Simulation summary

ordered Ga1.75Al0.25O3 (P-1) by r2SCANh -> heat of formation -2.27 eV/atom
inverse Heusler Mn2CoSi by r²SCAN -> crystal elongation from the Wulff construction 1, flatness of the minimum-surface-energy crystal shape 1, average surface energy γ_avg of the Wulff particle 1.975 J/m², formation energy of a 5 nm nanoparticle -0.144 eV/atom, equilibrium crystal shape (ECS) sphericity Ψ 0.96
ScTiP (P4/nmm) by r2SCAN+rVV10 -> K0 129 GPa
Co6Al19 (C2/m), interstitial He by r²SCAN -> ΔV_rel(He_i) 5.5 Å^3, difference in total cell magnetic moment (with minus without one interstitial He atom) 0.00 μ_B
NaSbTe2 (R-3m) by r²SCAN -> heat of formation -0.54 eV/atom
Y4Al2O9 (P21/c), Ca on Y's site by the study of a defect (r2SCAN, against HSE06's band edges, with one trapped carrier's self-interaction removed) -> defect formation energy at mid-gap under the most favorable growth conditions -0.32 eV
Mo27C (I4/mmm), no spin by r²SCAN -> heat of formation 0.06 eV/atom
BaRu2Ga2B (P4/mmm) by r²SCAN -> mass per unit volume 7.47 g/cm3, energy relative to competing phases -37 meV per atom, E_coh per atom 4.89 eV/atom, electronic density of states at the Fermi level N(EF) 0.46 per eV per atom
YCu8Mn7O16 (P-1) by r2SCAN+U -> shear modulus 43 GPa, Young modulus 115 GPa
MgZn2Te3 (Imm2) by r2SCAN+rVV10 -> K0 47 GPa
zinc-blende MgSe (F-43m) by r2SCAN+rVV10 -> mass per unit volume 3.29 g/cm3, E_coh per atom 3.71 eV/atom [lab value: MgSe (phase not stated): cohesive energy = 662 kJ/mol (heats of formation); MgSe (rock salt, Fm-3m): density = 4.21 g/cm³]
Mg2GeO4 (Fd-3m), Sn interstitial (Sn_{i}) by the study of a defect (r2SCAN, against HSE06's band edges) -> defect formation energy at mid-gap under the most favorable growth conditions 5.39 eV, interstitial E_f at EF = Eg/2 (elemental chemical potential) 5.39 eV
SmPd3Se4 (Pm-3n), (110) facet by r²SCAN -> r2SCAN E_ads(CH4, molecular) -0.11 eV
Ca6RuO8 (Fm-3m) by r²SCAN -> shear modulus 71 GPa, Young modulus 176 GPa
double perovskite Ba2YSbO6 (Fm-3m) by r²SCAN -> mass per unit volume 6.44 g/cm3, energy relative to competing phases -110 meV per atom, E_coh per atom 5.73 eV/atom
Li2MgSnS4 (I-4) by the study of doping limits (r2SCAN, against HSE06's band edges) -> E_CBM − E_pin for n-type doping 0.985 eV, p-type doping limit relative to the valence band maximum 1.21 eV
Sr3Si2As4 (C2/c) by HSE06 -> calculated Eg^dir 1.54 eV
ThRu3Si2 (P6/mmm), (11-21) facet by PBEsol -> surface energy 2.03 J/m²
Ho2Sn2O7 (Fd-3m) by r²SCAN (remark: 4f levels left out) -> calculated VBM–CBM gap 3.59 eV
BaSrGdBiO6 (P2_1) by r2SCAN+rVV10 -> heat of formation -2.69 eV/atom
La3O3Se (R-3), (10-11) facet by r²SCAN -> surface energy 0.82 J/m²
Pt4Cu3Sb (I4/mmm), (001) facet by RPBE -> energy of oxygen adsorption with the revised Perdew–Burke–Ernzerhof (RPBE) functional 1.57 eV, ΔE_CO* (RPBE) -0.91 eV, difference in adsorption energy (O minus CO) calculated with the RPBE functional 2.476 eV
HfGa (Pbcm) by r²SCAN -> mass per unit volume 11.27 g/cm3, energy relative to competing phases 29 meV per atom, E_coh per atom 5.18 eV/atom, electronic density of states at the Fermi level N(EF) 0.40 per eV per atom
KGe3AsP2 (Pmc21), (010) surface by r2SCAN+rVV10 -> surface energy 0.42 J/m²
Mo2AlSi3 (P4mm) by r²SCAN -> calculated VBM–CBM gap 0.00 eV
SrCu3Sn4O12 (Im-3) by HSE06 (remark: the magnetic order is undecided) -> net magnetic moment μ 0.15 μB/atom
LiAlCl4 (P21/c) by r²SCAN -> electronic dielectric permittivity εel (r2SCAN meta-GGA) 2.50
Sc3GeTe2 (Immm) by r2SCAN+rVV10 -> heat of formation -1.26 eV/atom
Bi2Ti4O11 (C2/m) by HSE06+D3 -> heat of formation -2.63 eV/atom
Mg3RhSn (Cmcm) by PBEsol -> heat of formation -0.38 eV/atom
Nb3Tc (Fm-3m), (110) facet by r²SCAN -> surface energy 2.54 J/m²
Zr2Ta3Ge4 (P2_1/c) by r2SCAN+rVV10 -> net magnetic moment μ 0.00 μB/atom